First-principles data

With HSE, we obtain for ordered W₀.₇₅Mo₀.₂₅O₃ (space group I4mm, No. 107) (at 9 GPa) a volumetric change of -5.006 %.